Simulation summary

gas-phase reaction In(NEt2) → InH + EtN=CHMe; transition-state theory on r²SCAN-D4//PBE0-D3(BJ) (remark: not checked against measurements; the saddle lies below the separated products); base-10 logarithm of the high-pressure limiting rate constant (in s⁻¹) at 200 °C 1.7; base-10 logarithm of the high-pressure limiting rate constant (in s⁻¹) at 300 °C 3.9; base-10 logarithm of the high-pressure limiting rate constant (in s⁻¹) at 400 °C 5.4
the gas-phase reaction Ti(NEt2)(OMe)3 → TiH(OMe)3 + EtN=CHMe; transition-state theory on ωB97M(2)//PBE0-D3(BJ) (remark: not checked against measurements); base-10 logarithm of the high-pressure limiting rate constant (in s⁻¹) at 200 °C -7.2; base-10 logarithm of the high-pressure limiting rate constant (in s⁻¹) at 300 °C -3.7; base-10 logarithm of the high-pressure limiting rate constant (in s⁻¹) at 400 °C -1.2